First-principles data

1. methylated a-SiO2 slab modeling SiOCH, bearing 2.8 Si-CH3 groups and 1.4 OH groups per nm², (diethylamino)trimethylsilane adsorbed, surface cell area 1.45 nm²: r2SCAN+rVV10 (remark: not checked against measurements; one patch of a glass that a learned potential made; the slab may have a lower form) non-dissociative adsorption energy (negative if bound) -0.89 eV
2. gaseous In(OAc)2⁻, singlet, anion of: bis(acetato)indium: ωB97X-D3(BJ) ZPVE 2.742 eV
3. the gas-phase dissociative electron attachment e⁻ + LaS → La + S⁻: CCSD(T)//ωB97X-D3(BJ) (remark: not checked against measurements; includes a large, rough spin-orbit shift; spin-contaminated; an atom's spin-orbit lowering may be too small) thermodynamic threshold (T = 0 K) 3.68 eV
4. beta-Ga2O3 [C2/m], Fe incorporated on the Ga sublattice, 4i Wyckoff site, 6 O neighbours, mean distance 2.00 Å: HSE06 nearest-neighbour Fe–O distance, charge state +2 1.81 Å, Fe off-site displacement, q = +2 0.02 Å, nearest-neighbour Fe–O distance, charge state +1 1.84 Å, Fe off-site displacement, q = +1 0.05 Å, nearest-neighbour Fe–O distance, charge state 0 1.95 Å, Fe off-site displacement, q = 0 0.04 Å
5. 4H-SiC(11-20):H surface, neutral Sn atom on Si's site, cell area 1.07 nm²: r2SCAN+rVV10 (remark: its k-points omit Γ, so the gap may be too wide) highest occupied level of the slab (with Sn in the fifth atomic layer, relative to vacuum) -5.42 eV, lowest unoccupied level of the slab (with Sn in the fifth atomic layer, relative to vacuum) -1.91 eV
6. aqueous equilibrium [La(H2O)9]³⁺ ⇌ [La(OH)(H2O)7]²⁺ + H2O + H⁺: PBE0-D3(BJ)/SMD//B3LYP-D4 with 12 explicit outer waters (remark: the same calculation in ωB97M-V/SMD missed its lab check; the method's mean absolute error on like measurements is 2.2 log units) dissociation constant (pKa, 25 °C) 6.7
7. Al,Sc-codoped polar orthorhombic (Pca2_1) Hf0.5Zr0.5O2 with Al on 6.25% and Sc on 6.25% of the cation sites and compensating vacancies on 3.12% of the O sites, no applied stress, random alloy modelled by one Hf14Zr14Al2Sc2O62 SQS, single-domain, axis convention: 1 the longest axis, 3 parallel to P on the fluorite-referenced branch: HSE06 (remark: not checked against measurements; a more distorted form of the stress-free polar phase is lower) e33 -1.69 C m⁻², e31 -1.02 C m⁻², e32 -2.26 C m⁻², e15 -0.05 C m⁻², e24 1.17 C m⁻²
8. the gas-phase dissociative electron attachment e⁻ + WF3Cl → WF2Cl⁻ + F: PBE0-D3(BJ)//ωB97X-D3(BJ) (remark: not checked against measurements; a ground state's spin is unsure) thermodynamic threshold (T = 0 K) 3.74 eV